Relaxed structures from a DFT study of these cases:
- Mg on Ga's site with added H near the interface of Si3N4 on the polar faces of GaN
- Mg on Ga's site near the interface of Si3N4 on the polar faces of GaN

They can include metastable forms and reference structures, such as a clean host or a free molecule. Learned potentials proposed many of the starting structures, and made any amorphous part.

A periodic cell (Ga74H21MgN146Si50, net moment 1 μB), relaxed in HSE06:
292
Lattice="11.4786 0 0 -0.4415 11.4701 0 -0.2932 -0.2245 23.9293" pbc="T T T"
H 7.249 10.297 0.024
N 10.162 1.232 0.444
N 0.03 6.631 0.54
N 9.184 4.407 0.684
N 6.995 1.966 0.81
N 3.839 2.716 0.837
N 0.762 3.568 0.834
N 6.132 4.982 0.761
N 2.167 8.859 0.837
N 10.54 9.637 0.79
N 4.304 11.09 0.778
N 1.687 0.434 0.855
N 3.056 5.779 0.878
N 8.307 7.36 0.929
N 5.267 8.081 0.899
N 7.419 10.403 1.011
Ga 8.739 2.5 1.254
Ga 9.233 10.972 1.322
Ga 6.531 0.272 1.45
Ga 0.405 1.682 1.361
Ga 5.693 3.174 1.409
Ga 10.952 4.877 1.416
Ga 4.753 6.264 1.416
Ga 1.782 7.032 1.369
Ga 10.135 7.843 1.355
Ga 0.842 10.184 1.396
Ga 3.375 0.903 1.456
Ga 2.584 4.086 1.466
Ga 7.846 5.564 1.458
Ga 3.918 9.339 1.494
Ga 7.001 8.615 1.566
N 0.357 1.744 3.336
N 8.799 2.506 3.268
N 10.97 4.835 3.335
N 10.108 7.848 3.314
N 9.223 10.939 3.299
N 6.535 0.197 3.4
N 3.477 0.949 3.404
N 5.656 3.263 3.367
N 2.572 4.002 3.406
N 7.877 5.552 3.377
N 4.818 6.318 3.383
N 1.692 7.092 3.353
N 3.911 9.366 3.411
N 0.815 10.125 3.366
N 7.005 8.614 3.467
Ga 1.684 0.453 3.987
Ga 10.094 1.239 3.993
Ga 7.014 1.998 3.956
Ga 3.903 2.736 4.028
Ga 0.805 3.511 3.997
Ga 9.213 4.269 3.978
Ga 6.104 5.032 4.019
Ga 3.026 5.808 3.98
Ga -0.051 6.604 4.021
Ga 8.355 7.336 4.022
Ga 2.124 8.864 4.023
Ga 10.532 9.647 3.983
Ga 7.458 10.43 4.009
Ga 5.23 8.084 4.058
Ga 4.346 11.159 4.057
N 7.01 1.989 5.927
N 0.814 3.511 5.949
N 9.218 4.275 5.925
N 3.027 5.805 5.943
N 10.531 9.647 5.941
N 1.692 0.458 5.958
N 10.096 1.225 5.954
N 3.906 2.744 5.977
N 6.117 5.034 5.958
N -0.064 6.585 5.965
N 8.349 7.346 5.961
N 5.227 8.096 5.989
N 2.133 8.878 5.968
N 7.458 10.418 5.956
N 4.346 11.16 5.999
Ga 6.563 0.211 6.598
Ga 3.45 0.967 6.62
Ga 0.384 1.732 6.62
Ga 8.765 2.494 6.581
Ga 5.677 3.245 6.59
Ga 2.581 4.026 6.598
Ga 10.983 4.787 6.585
Ga 7.888 5.552 6.559
Ga 4.788 6.301 6.6
Ga 1.719 7.086 6.59
Ga 10.108 7.88 6.62
Ga 7.005 8.628 6.572
Ga 3.897 9.372 6.614
Ga 0.812 10.153 6.622
Ga 9.219 10.913 6.612
N 8.76 2.499 8.533
N 5.671 3.237 8.541
N 10.998 4.78 8.53
N 7.884 5.558 8.49
N 4.798 6.29 8.547
N 1.734 7.09 8.525
N 6.991 8.637 8.507
N 6.551 0.198 8.559
N 3.453 0.969 8.574
N 0.395 1.726 8.591
N 2.585 4.022 8.556
N 10.116 7.906 8.574
N 3.895 9.359 8.553
N 0.824 10.153 8.59
N 9.215 10.915 8.569
Ga 9.213 4.302 9.119
Ga -0.032 6.587 9.141
Ga 8.319 7.354 9.117
Ga 5.238 8.085 9.143
Ga 10.09 1.235 9.188
Ga 6.997 1.979 9.185
Ga 3.903 2.753 9.212
Ga 0.842 3.511 9.235
Ga 6.135 5.016 9.153
Ga 3.023 5.803 9.202
Ga 2.135 8.858 9.219
Ga 7.446 10.398 9.184
Ga 4.324 11.143 9.174
Ga 1.716 0.445 9.281
Ga 10.554 9.699 9.303
N 0.017 6.561 11.032
N 8.256 7.356 11.002
N 10.062 1.273 11.126
N 9.21 4.341 11.05
N 6.148 4.968 11.11
N 5.23 8.052 11.083
N 4.286 11.092 11.113
N 6.996 1.958 11.157
N 3.906 2.758 11.17
N 0.848 3.504 11.232
N 3.036 5.798 11.151
N 2.14 8.833 11.181
N 7.432 10.395 11.157
N 1.747 0.442 11.265
N 10.578 9.836 11.314
Ga 10.989 4.855 11.619
Mg 10.101 7.899 11.614
Ga 6.484 0.151 11.716
Ga 8.772 2.573 11.69
Ga 7.879 5.632 11.661
Ga 4.819 6.248 11.704
Ga 6.994 8.579 11.689
Ga 3.92 9.282 11.74
Ga 0.36 1.704 11.839
Ga 5.672 3.213 11.77
Ga 1.683 7.038 11.801
Ga 9.142 11.017 11.827
Ga 3.509 0.969 11.851
Ga 2.613 4.052 11.914
Ga 0.917 10.12 11.982
H 0.201 1.513 13.385
H 3.813 1.138 13.453
N 6.097 -0.008 13.55
N 8.93 2.958 13.552
N 10.83 5.168 13.581
N 8.168 5.812 13.602
N 5.051 6.082 13.609
N 9.961 7.678 13.639
N 6.962 8.283 13.605
N 1.408 7.122 13.75
N 2.947 4.281 13.804
N 4.047 8.668 13.751
N 9.009 0.014 13.946
N 5.569 3.127 13.868
H 0.017 4.492 13.989
N 1.554 9.803 13.967
H 6.54 3.359 14.098
Si 9.195 4.561 14.074
H 4.262 9.604 14.124
Si 8.339 7.429 14.192
Si 5.476 7.606 14.201
Si -0.167 6.756 14.297
Si 4.553 4.636 14.359
H 0.461 2.634 14.477
Si 2.38 8.34 14.49
H 9.311 10.995 14.485
Si 5.566 1.322 14.561
Si 6.946 11.19 14.627
Si 8.818 1.718 14.714
N 0.558 3.383 15.166
N 7.233 1.382 15.278
Si 2.18 3.902 15.274
Si 0.897 10.592 15.26
N 1.512 0.798 15.514
N 9.219 4.335 15.741
N 10.671 10.631 15.68
N 3.365 2.731 15.848
N 4.642 0.452 15.905
N 10.091 1.834 15.908
N 5.69 7.646 15.914
N 8.467 7.883 15.869
N 6.579 10.181 15.934
N -0.386 6.77 16.03
N 4.698 4.822 16.092
Si 10.617 3.45 16.178
N 2.8 8.037 16.18
Si -0.112 0.795 16.279
Si 3.013 1.171 16.285
H 9.07 5.121 16.357
N 1.945 5.245 16.41
Si 7.021 8.602 16.453
Si 9.808 7.578 16.911
Si 4.372 7.924 16.91
N 1.288 10.027 16.903
Si 5.261 10.868 16.923
Si 4.528 3.33 16.984
H 6.398 2.034 17.059
Si 3.444 5.387 17.208
Si 0.495 5.733 17.176
Si -0.363 10.195 17.305
N 4.242 9.573 17.531
N 11.064 4.204 17.62
Si 2.509 9.16 17.606
N 5.679 2.341 17.718
H 6.809 6.049 17.845
N 2.58 1.354 17.929
N 10.306 8.908 17.943
N -0.154 0.31 18.002
N 9.396 6.426 18.093
N 4.061 6.691 18.106
N 6.839 0.117 18.179
N 3.496 3.996 18.205
N 7.079 8.767 18.161
H 2.034 0.614 18.342
N 0.601 6.739 18.597
H 8.731 2.138 18.689
Si 7.925 5.988 18.803
Si 2.673 2.724 18.943
Si 7.362 10.361 18.885
N 9.645 2.203 19.124
Si 10.057 3.883 19.059
Si 5.895 1.274 19.155
N 8.353 4.424 19.343
N 2.106 8.841 19.338
Si 10.362 0.68 19.424
Si 10.564 6.507 19.384
N 8.975 10.668 19.5
Si 10.105 9.294 19.644
Si 6.499 8.122 19.726
Si 4.275 6.272 19.828
Si 1.602 7.261 19.946
N 4.975 -0.074 19.955
N 1.303 3.028 19.971
N 3.821 2.284 20.117
N 10.928 4.971 20.08
N 5.425 4.899 20.177
N 2.563 5.856 20.274
N 7.496 6.856 20.251
N 9.892 7.77 20.32
N 4.892 7.921 20.273
N 6.637 9.751 20.321
N 6.397 2.476 20.364
Si 7.109 4.042 20.442
N 2.137 0.316 20.505
Si 1.125 4.653 20.617
N -0.029 9.887 20.589
Si 1.717 10.06 20.579
Si 3.771 0.725 20.803
Si 4.895 3.359 20.758
Si 4.78 9.738 20.804
N 10.99 0.931 21.138
Si 1.13 1.598 21.056
H -0.386 10.701 21.103
Si 8.689 7.368 21.474
H 0.148 8.218 21.502
N 0.693 7.358 21.551
N 3.138 9.885 21.67
Si 7.26 10.09 21.919
N 8.369 0.276 22.154
N 7.363 4.299 22.175
N 0.771 4.827 22.323
N 8.197 8.739 22.321
N 4.516 3.628 22.413
N 9.543 6.022 22.361
N 5.528 10.145 22.402
H 7.569 0.818 22.494
N 4.072 0.935 22.475
Si 9.807 1.253 22.51
N 1.674 2.3 22.538
N 10.121 3.029 22.524
H 5.486 6.112 22.561
Si -0.17 6.231 22.649
Si 8.969 4.392 22.84
Si 5.785 4.716 22.942
Si 3.426 2.402 23.047
Si 0.377 3.349 23.044
Si 4.052 10.826 22.959
H 1.929 8.636 23.746
H 10.178 9.397 23.701
H 7.963 7.295 23.85
H 5.015 7.911 23.811

A periodic cell (Ga74H21MgN146Si50, charge -1), relaxed in HSE06:
292
Lattice="11.4786 0 0 -0.4415 11.4701 0 -0.2932 -0.2245 23.9293" pbc="T T T"
H 7.248 10.3 0.021
N 10.163 1.232 0.443
N 0.031 6.63 0.538
N 9.185 4.406 0.681
N 6.995 1.965 0.808
N 3.84 2.715 0.834
N 0.764 3.567 0.831
N 6.133 4.981 0.758
N 2.167 8.858 0.833
N 10.54 9.637 0.787
N 4.305 11.089 0.775
N 1.687 0.433 0.853
N 3.057 5.778 0.875
N 8.307 7.359 0.925
N 5.267 8.079 0.895
N 7.42 10.403 1.008
Ga 8.74 2.5 1.253
Ga 9.233 10.972 1.32
Ga 6.531 0.272 1.448
Ga 0.406 1.681 1.36
Ga 5.693 3.173 1.407
Ga 10.953 4.876 1.413
Ga 4.754 6.262 1.415
Ga 1.782 7.03 1.367
Ga 10.136 7.841 1.352
Ga 0.842 10.184 1.394
Ga 3.376 0.903 1.453
Ga 2.584 4.085 1.464
Ga 7.847 5.563 1.455
Ga 3.918 9.339 1.492
Ga 7.001 8.615 1.561
N 0.356 1.743 3.333
N 8.799 2.505 3.265
N 10.969 4.834 3.332
N 1.692 7.09 3.349
N 10.108 7.847 3.309
N 9.222 10.939 3.296
N 6.534 0.196 3.398
N 3.477 0.949 3.401
N 5.655 3.262 3.364
N 2.572 4.001 3.403
N 7.877 5.551 3.373
N 4.817 6.317 3.38
N 3.911 9.365 3.408
N 0.815 10.124 3.362
N 7.005 8.613 3.462
Ga 1.684 0.452 3.989
Ga 10.093 1.238 3.994
Ga 7.013 1.997 3.959
Ga 3.903 2.735 4.03
Ga 0.805 3.51 3.998
Ga 9.213 4.269 3.979
Ga 6.104 5.031 4.02
Ga 3.026 5.807 3.982
Ga -0.052 6.603 4.02
Ga 8.354 7.335 4.02
Ga 2.123 8.862 4.023
Ga 10.532 9.646 3.983
Ga 7.457 10.429 4.009
Ga 5.23 8.083 4.059
Ga 4.346 11.158 4.058
N 7.008 1.988 5.925
N 0.812 3.51 5.947
N 9.216 4.274 5.922
N 3.025 5.804 5.941
N 10.529 9.646 5.936
N 1.69 0.458 5.956
N 10.095 1.225 5.951
N 3.904 2.743 5.975
N 6.116 5.033 5.955
N -0.065 6.583 5.959
N 8.347 7.345 5.955
N 5.227 8.095 5.986
N 2.133 8.876 5.964
N 7.456 10.416 5.953
N 4.345 11.159 5.996
Ga 6.562 0.209 6.603
Ga 3.448 0.965 6.625
Ga 0.382 1.732 6.627
Ga 8.764 2.494 6.587
Ga 5.676 3.245 6.595
Ga 2.578 4.025 6.604
Ga 10.98 4.787 6.591
Ga 7.887 5.552 6.564
Ga 4.786 6.3 6.605
Ga 1.715 7.085 6.594
Ga 10.105 7.878 6.621
Ga 7.005 8.626 6.578
Ga 3.896 9.37 6.617
Ga 0.811 10.151 6.625
Ga 9.217 10.911 6.615
N 8.758 2.499 8.532
N 5.669 3.237 8.54
N 10.992 4.781 8.528
N 7.881 5.557 8.487
N 4.794 6.289 8.546
N 1.728 7.089 8.523
N 6.993 8.633 8.508
N 6.549 0.196 8.558
N 3.451 0.968 8.574
N 0.392 1.727 8.592
N 2.579 4.02 8.557
N 10.112 7.904 8.562
N 3.894 9.357 8.551
N 0.823 10.15 8.584
N 9.213 10.914 8.564
Ga 9.208 4.304 9.133
Ga 8.324 7.35 9.137
Ga 10.086 1.231 9.196
Ga 6.995 1.979 9.191
Ga 3.9 2.752 9.218
Ga 0.833 3.516 9.248
Ga 6.135 5.018 9.164
Ga 3.017 5.804 9.208
Ga -0.041 6.59 9.153
Ga 5.239 8.083 9.151
Ga 2.133 8.856 9.226
Ga 7.446 10.394 9.192
Ga 4.322 11.14 9.181
Ga 1.711 0.442 9.287
Ga 10.552 9.692 9.31
N 0.007 6.567 11.033
N 8.261 7.35 11.012
N 10.057 1.269 11.129
N 9.2 4.341 11.052
N 6.139 4.969 11.11
N 3.027 5.798 11.149
N 5.23 8.052 11.083
N 4.285 11.09 11.115
N 6.992 1.958 11.156
N 3.901 2.756 11.17
N 0.837 3.511 11.239
N 2.14 8.833 11.18
N 7.432 10.394 11.157
N 1.742 0.441 11.261
N 10.58 9.84 11.289
Ga 6.485 0.15 11.717
Ga 8.772 2.575 11.7
Ga 10.971 4.869 11.651
Ga 7.871 5.634 11.714
Ga 4.811 6.248 11.707
Mg 10.098 7.907 11.704
Ga 7.001 8.573 11.706
Ga 0.356 1.705 11.841
Ga 5.668 3.215 11.773
Ga 1.669 7.038 11.816
Ga 3.92 9.278 11.752
Ga 9.147 11.006 11.836
Ga 3.502 0.966 11.857
Ga 2.606 4.054 11.917
Ga 0.91 10.112 11.987
H 3.784 1.126 13.448
H 0.206 1.508 13.386
N 6.108 0.001 13.552
N 8.935 2.95 13.557
N 10.792 5.192 13.591
N 8.078 5.772 13.636
N 5.019 6.089 13.607
N 6.982 8.279 13.608
N 1.396 7.122 13.748
N 9.995 7.829 13.689
N 4.054 8.667 13.749
N 2.952 4.267 13.803
N 9.019 0.005 13.944
N 5.577 3.124 13.874
H -0.017 4.536 14.009
N 1.571 9.815 13.964
H 6.548 3.376 14.091
Si 9.153 4.576 14.076
Si 8.421 7.418 14.15
H 4.26 9.6 14.13
Si 5.499 7.6 14.194
Si -0.241 6.848 14.261
Si 4.555 4.638 14.358
H 0.452 2.654 14.462
Si 2.374 8.33 14.478
H 9.318 10.972 14.477
Si 5.6 1.328 14.575
Si 6.959 11.173 14.624
Si 8.832 1.712 14.714
N 0.559 3.388 15.166
N 7.251 1.368 15.292
Si 2.178 3.905 15.272
Si 0.896 10.591 15.254
N 1.523 0.798 15.515
N 9.207 4.323 15.747
N 10.673 10.646 15.683
N 4.656 0.458 15.906
N 10.099 1.835 15.913
N 3.367 2.734 15.853
N 5.683 7.641 15.91
N 8.45 7.833 15.88
N 6.586 10.168 15.934
N -0.385 6.77 16.029
N 4.703 4.822 16.093
Si 10.614 3.459 16.17
N 2.798 8.037 16.179
Si -0.099 0.803 16.28
Si 3.023 1.171 16.281
H 9.055 5.117 16.352
N 1.951 5.242 16.413
Si 7.03 8.576 16.439
Si 9.804 7.57 16.892
Si 4.37 7.925 16.901
N 1.286 10.027 16.902
Si 5.27 10.859 16.915
Si 4.533 3.332 16.983
H 6.403 2.033 17.058
Si 3.447 5.386 17.206
Si 0.493 5.744 17.156
Si -0.367 10.194 17.297
N 4.242 9.574 17.529
N 11.068 4.204 17.618
Si 2.508 9.159 17.595
N 5.686 2.344 17.719
H 6.809 6.05 17.85
N 2.592 1.349 17.93
N 10.304 8.907 17.939
N -0.146 0.311 18.006
N 9.403 6.428 18.1
N 4.062 6.692 18.105
N 6.845 0.114 18.177
N 3.505 3.997 18.21
N 7.074 8.764 18.157
H 2.034 0.613 18.333
N 0.607 6.736 18.597
H 8.751 2.136 18.656
Si 7.932 5.99 18.8
Si 2.676 2.723 18.939
Si 7.366 10.354 18.877
Si 10.062 3.886 19.049
Si 5.905 1.271 19.149
N 9.646 2.204 19.128
N 8.355 4.423 19.341
N 2.111 8.841 19.336
Si 10.364 0.68 19.418
Si 10.569 6.508 19.378
N 8.976 10.667 19.501
Si 10.11 9.292 19.633
Si 6.501 8.12 19.718
Si 4.276 6.273 19.822
Si 1.605 7.26 19.938
N 4.981 -0.07 19.956
N 1.303 3.027 19.967
N 3.813 2.288 20.127
N 10.929 4.971 20.081
N 5.428 4.9 20.181
N 2.567 5.856 20.277
N 7.498 6.857 20.252
N 9.9 7.771 20.323
N 4.896 7.92 20.274
N 6.639 9.749 20.319
N 6.396 2.476 20.363
Si 7.11 4.042 20.436
N 2.141 0.314 20.507
Si 1.125 4.654 20.61
N -0.025 9.886 20.587
Si 1.72 10.058 20.573
Si 3.774 0.727 20.8
Si 4.896 3.36 20.756
Si 4.785 9.737 20.799
N 10.992 0.932 21.139
Si 1.133 1.598 21.051
H -0.382 10.698 21.101
Si 8.693 7.37 21.468
H 0.152 8.217 21.5
N 0.698 7.359 21.553
N 3.143 9.884 21.668
Si 7.264 10.088 21.914
N 8.373 0.274 22.154
N 7.365 4.296 22.174
N 0.773 4.826 22.321
N 8.199 8.738 22.323
N 4.52 3.628 22.414
N 9.545 6.023 22.362
N 5.532 10.145 22.401
H 7.572 0.815 22.496
N 4.074 0.934 22.475
Si 9.81 1.253 22.504
N 1.677 2.299 22.536
N 10.123 3.028 22.524
H 5.492 6.112 22.561
Si -0.167 6.231 22.642
Si 8.971 4.392 22.836
Si 5.788 4.715 22.937
Si 3.428 2.401 23.043
Si 0.38 3.349 23.04
Si 4.055 10.824 22.954
H 1.928 8.635 23.743
H 10.176 9.396 23.698
H 7.964 7.295 23.846
H 5.014 7.91 23.807

A periodic cell (Ga74H21MgN146Si50, charge +1), relaxed in HSE06:
292
Lattice="11.4786 0 0 -0.4415 11.4701 0 -0.2932 -0.2245 23.9293" pbc="T T T"
H 7.242 10.298 0.022
N 10.162 1.232 0.442
N 0.029 6.632 0.538
N 9.183 4.407 0.682
N 6.992 1.967 0.805
N 3.838 2.718 0.835
N 0.76 3.57 0.833
N 6.129 4.983 0.758
N 2.167 8.861 0.83
N 10.538 9.639 0.783
N 4.301 11.093 0.776
N 1.685 0.442 0.892
N 3.051 5.779 0.908
N 8.304 7.36 0.924
N 5.265 8.082 0.893
N 7.417 10.404 1.008
Ga 8.735 2.502 1.255
Ga 9.229 10.972 1.321
Ga 0.386 1.695 1.369
Ga 5.695 3.176 1.411
Ga 10.947 4.879 1.417
Ga 4.766 6.268 1.417
Ga 1.767 7.042 1.374
Ga 10.13 7.844 1.352
Ga 0.835 10.174 1.394
Ga 6.533 0.273 1.451
Ga 3.392 0.908 1.463
Ga 2.576 4.071 1.471
Ga 7.846 5.565 1.456
Ga 3.918 9.341 1.494
Ga 7 8.617 1.564
N 0.355 1.744 3.337
N 8.797 2.505 3.265
N 10.968 4.835 3.334
N 10.107 7.848 3.309
N 9.221 10.939 3.296
N 6.533 0.197 3.399
N 3.475 0.95 3.406
N 5.654 3.262 3.367
N 2.57 4.004 3.406
N 7.875 5.552 3.374
N 4.814 6.317 3.38
N 1.691 7.091 3.351
N 3.91 9.366 3.409
N 0.815 10.127 3.36
N 7.003 8.613 3.464
Ga 1.682 0.454 3.992
Ga 10.088 1.237 3.994
Ga 7.013 1.997 3.959
Ga 3.904 2.737 4.032
Ga 0.801 3.513 4.001
Ga 9.21 4.269 3.979
Ga 6.104 5.031 4.02
Ga 3.025 5.809 3.986
Ga -0.056 6.603 4.021
Ga 8.353 7.336 4.02
Ga 2.125 8.866 4.024
Ga 10.528 9.647 3.981
Ga 7.456 10.429 4.008
Ga 5.23 8.086 4.058
Ga 4.347 11.157 4.059
N 7.008 1.988 5.927
N 9.217 4.273 5.924
N 3.025 5.804 5.945
N 10.53 9.646 5.936
N 1.69 0.457 5.959
N 10.095 1.224 5.952
N 3.903 2.743 5.978
N 0.814 3.509 5.951
N 6.115 5.033 5.958
N -0.065 6.583 5.963
N 8.347 7.345 5.957
N 5.226 8.095 5.987
N 2.131 8.877 5.966
N 7.456 10.416 5.954
N 4.344 11.159 5.998
Ga 6.563 0.208 6.597
Ga 3.448 0.964 6.622
Ga 0.382 1.731 6.623
Ga 8.764 2.494 6.582
Ga 5.676 3.244 6.59
Ga 2.579 4.025 6.602
Ga 10.98 4.787 6.587
Ga 7.888 5.552 6.558
Ga 4.787 6.3 6.601
Ga 1.715 7.085 6.591
Ga 10.105 7.878 6.617
Ga 7.005 8.626 6.571
Ga 3.896 9.37 6.613
Ga 0.81 10.151 6.622
Ga 9.218 10.911 6.61
N 8.759 2.497 8.533
N 5.669 3.234 8.542
N 10.995 4.778 8.531
N 7.882 5.556 8.489
N 4.795 6.288 8.549
N 1.731 7.087 8.526
N 6.992 8.632 8.506
N 6.55 0.194 8.557
N 3.451 0.967 8.576
N 0.394 1.725 8.594
N 2.582 4.02 8.562
N 10.114 7.903 8.567
N 3.894 9.356 8.552
N 0.824 10.15 8.588
N 9.216 10.913 8.565
Ga 9.209 4.3 9.121
Ga 6.136 5.014 9.149
Ga -0.038 6.587 9.142
Ga 8.322 7.351 9.121
Ga 5.24 8.084 9.14
Ga 10.088 1.231 9.189
Ga 6.998 1.975 9.181
Ga 3.901 2.749 9.209
Ga 0.835 3.511 9.237
Ga 3.02 5.803 9.2
Ga 2.133 8.856 9.216
Ga 7.447 10.394 9.18
Ga 4.324 11.139 9.171
Ga 1.712 0.442 9.281
Ga 10.551 9.692 9.298
N 0.015 6.56 11.031
N 8.258 7.35 11.006
N 10.062 1.269 11.128
N 9.204 4.337 11.051
N 6.146 4.964 11.108
N 5.232 8.047 11.084
N 4.286 11.087 11.112
N 6.996 1.952 11.154
N 3.905 2.753 11.177
N 0.846 3.507 11.242
N 3.038 5.796 11.16
N 2.14 8.828 11.18
N 7.435 10.391 11.152
N 1.745 0.439 11.267
N 10.579 9.835 11.298
Ga 10.977 4.859 11.63
Ga 6.488 0.143 11.707
Ga 8.773 2.569 11.691
Ga 7.877 5.629 11.673
Ga 4.827 6.245 11.692
Mg 10.099 7.899 11.657
Ga 7 8.577 11.69
Ga 3.92 9.276 11.735
Ga 0.358 1.701 11.841
Ga 5.677 3.207 11.755
Ga 1.675 7.039 11.8
Ga 9.146 11.009 11.826
Ga 3.508 0.958 11.852
Ga 2.615 4.046 11.891
Ga 0.91 10.112 11.972
H 0.205 1.525 13.39
N 6.111 -0.021 13.545
H 3.813 1.131 13.45
N 8.915 2.952 13.554
N 10.793 5.177 13.581
N 8.096 5.791 13.62
N 5.061 6.069 13.611
N 6.97 8.284 13.605
N 9.974 7.746 13.657
N 4.045 8.646 13.749
N 2.982 4.288 13.828
N 1.403 7.098 13.752
N 9.022 0.002 13.941
N 5.586 3.114 13.883
H -0.024 4.506 13.991
N 1.552 9.783 13.967
H 6.566 3.338 14.086
Si 9.161 4.562 14.076
H 4.255 9.584 14.124
Si 8.382 7.436 14.171
Si 5.492 7.613 14.203
Si -0.224 6.798 14.276
Si 4.61 4.618 14.384
H 0.469 2.658 14.47
Si 2.376 8.321 14.489
H 9.325 10.978 14.474
Si 5.601 1.308 14.556
Si 6.963 11.167 14.619
Si 8.829 1.706 14.708
N 0.557 3.406 15.163
N 7.248 1.36 15.281
Si 2.158 3.944 15.305
Si 0.892 10.58 15.256
N 1.522 0.792 15.5
N 9.205 4.334 15.745
N 10.671 10.639 15.68
N 4.649 0.473 15.893
N 10.102 1.84 15.9
N 3.34 2.766 15.855
N 5.687 7.64 15.914
N 8.457 7.861 15.874
N 6.579 10.17 15.931
N -0.389 6.772 16.028
N 4.723 4.823 16.108
Si 10.608 3.461 16.177
N 2.803 8.032 16.183
Si -0.106 0.798 16.274
Si 3.02 1.173 16.259
H 9.052 5.124 16.355
N 1.955 5.269 16.426
Si 7.025 8.589 16.453
Si 9.806 7.578 16.906
Si 4.375 7.93 16.911
N 1.285 10.024 16.899
Si 5.271 10.873 16.918
Si 4.546 3.337 16.996
H 6.408 2.031 17.061
Si 3.457 5.398 17.221
Si 0.485 5.751 17.175
Si -0.366 10.196 17.302
N 4.236 9.584 17.516
N 11.069 4.209 17.619
Si 2.504 9.162 17.607
N 5.681 2.333 17.715
H 6.813 6.049 17.847
N 2.583 1.364 17.906
N 10.302 8.91 17.94
N -0.142 0.316 18
N 9.402 6.429 18.099
N 4.074 6.699 18.112
N 6.839 0.117 18.177
N 3.5 3.993 18.2
N 7.072 8.766 18.162
H 1.967 0.649 18.268
N 0.602 6.747 18.601
H 8.73 2.144 18.7
Si 7.93 5.991 18.805
Si 2.677 2.718 18.944
Si 7.363 10.359 18.883
N 9.651 2.207 19.12
Si 10.062 3.887 19.057
Si 5.895 1.268 19.162
N 8.359 4.426 19.344
N 2.113 8.842 19.336
Si 10.364 0.683 19.42
Si 10.567 6.512 19.388
N 8.976 10.672 19.494
Si 10.106 9.295 19.641
Si 6.503 8.123 19.729
Si 4.282 6.279 19.837
Si 1.605 7.264 19.946
N 4.979 -0.079 19.956
N 1.314 3.028 19.974
N 3.838 2.276 20.101
N 10.939 4.973 20.08
N 5.426 4.897 20.173
N 2.568 5.857 20.27
N 7.498 6.856 20.255
N 9.895 7.774 20.325
N 4.896 7.924 20.28
N 6.641 9.752 20.323
N 6.403 2.477 20.361
Si 7.115 4.042 20.441
N 2.14 0.32 20.492
Si 1.133 4.656 20.616
N -0.025 9.889 20.583
Si 1.719 10.063 20.572
Si 3.773 0.72 20.799
Si 4.9 3.357 20.756
Si 4.784 9.736 20.808
N 10.991 0.932 21.136
Si 1.13 1.594 21.053
H -0.383 10.701 21.099
Si 8.691 7.37 21.476
H 0.154 8.219 21.502
N 0.698 7.359 21.552
N 3.138 9.89 21.668
Si 7.263 10.091 21.92
N 8.37 0.278 22.153
N 7.362 4.299 22.175
N 0.78 4.825 22.325
N 8.198 8.74 22.325
N 4.512 3.629 22.409
N 9.547 6.021 22.359
N 5.53 10.146 22.403
H 7.569 0.819 22.496
N 4.07 0.936 22.472
Si 9.806 1.254 22.507
N 1.671 2.29 22.543
N 10.122 3.03 22.522
H 5.482 6.111 22.556
Si -0.168 6.231 22.646
Si 8.969 4.393 22.84
Si 5.785 4.717 22.938
Si 3.427 2.401 23.045
Si 0.373 3.347 23.041
Si 4.054 10.828 22.958
H 1.928 8.634 23.74
H 10.171 9.396 23.695
H 7.958 7.297 23.846
H 5.015 7.914 23.806
